Calculated properties

At the RPBE ΔSCF on r²SCAN+rVV10 geometries level, a surface Si atom (bonded to 4 Ni and Si, and to O of the adsorbate; level with the adsorbate-free surface's top heavy atom) beside intact adsorbed tBuOH on clean NiSi(010) surface (indexed in Pnma with b as the shortest axis) (coverage 0.89 × 10¹⁴ cm⁻²) (remark: its lab check passed, but had no case like this; the thin slab distorts; the surface is metastable, as it has a lower form) shows a Si 2p3/2 core-level binding energy relative to EF (calibrated against one experimental peak) of 100.11 eV and a ΔEB(Si 2p3/2) relative to the substrate line of 0.43 eV.
At the PBEsol ΔSCF on r²SCAN+rVV10 geometries level, a surface Si atom (bonded to H and 3 Si; 1.5 Å below the adsorbate-free surface's top heavy atom) beside reacted SiH3(NMe2) (split into C2H8FNSi (with F from the slab, with no bond to the surface) and H (on Si)) on (2×1)-reconstructed Si(100) surface with each dimer atom capped by one F (coverage 0.85 × 10¹⁴ cm⁻²) (remark: its lab check passed, but had no case like this; other products may be lower) shows an EB(Si 2p3/2) (adsorbate-free surface E_vac = 0, calibrated to one experimental line) of 105.73 eV and a ΔEB(Si 2p3/2) relative to the substrate line of 0.09 eV.
According to HSE06 ΔSCF on r²SCAN+rVV10 geometries, a surface Si atom (bonded to H and 3 N; 0.3 Å below the adsorbate-free surface's top heavy atom) beside reacted SiH3(NiPr2) (split into C6H14NSi (on N and Si), H (on Si) and 2 × H (on N)) on bare (0001)-oriented β-Si3N4 surface (coverage 0.67 × 10¹⁴ cm⁻²) (remark: its lab check passed, but had no case like this; the surface is metastable, as it has a lower form; other products may be lower) has an EB(Si 2p3/2) (adsorbate-free surface E_vac = 0, calibrated to one experimental line) of 106.91 eV and a ΔEB(Si 2p3/2) relative to the substrate line of 0.10 eV.
According to r²SCAN ΔSCF on r²SCAN+rVV10 geometries, a Si atom (in Cl3Si; bonded to 3 Cl, and to Ge of the surface) of the adsorbed product of the step Ge-H* + SiCl4 → Ge-SiCl3* + HCl on (2×1)-reconstructed Ge(100) surface with each dimer atom capped by one H (coverage 0.78 × 10¹⁴ cm⁻²) (remark: its lab check passed, but had no case like this; the product may have lower forms) has an EB(Si 2p3/2) (adsorbate-free surface E_vac = 0, calibrated to one experimental line) of 106.96 eV.
According to PBEsol ΔSCF on r²SCAN+rVV10 geometries, a Si atom (in SiH3; bonded to 3 H, and to O of the surface) of the adsorbed product of the step O-H* + SiH3(NiPr2) → O-SiH3* + HNiPr2 on hydroxylated wurtzite ZnO(0001) with a bridging OH density of 5.6 × 10¹⁴ cm⁻² (coverage 0.92 × 10¹⁴ cm⁻²) (remark: its lab check passed, but had no case like this; the slab has an unscreened polarization field; the slab's own field lowers the top's lines by roughly 0.2 eV against the substrate's; the product may have lower forms) has an EB(Si 2p3/2) (adsorbate-free surface E_vac = 0, calibrated to one experimental line) of 104.50 eV.
According to PBEsol ΔSCF on r²SCAN+rVV10 geometries, a Si atom (in Cl5Si2; bonded to 2 Cl and Si, and to Ge of the surface) of reacted Si2Cl6 (split into Cl5Si2 (on Ge) and Cl (on Si)) on clean p(2×2)-reconstructed Si0.5Ge0.5(100) surface with asymmetric dimers (coverage 0.82 × 10¹⁴ cm⁻²) (remark: its lab check passed, but had no case like this; one random arrangement of the alloy; other products may be lower) has an EB(Si 2p3/2) (adsorbate-free surface E_vac = 0, calibrated to one experimental line) of 106.54 eV and a ΔEB(Si 2p3/2) relative to the substrate line of 2.25 eV.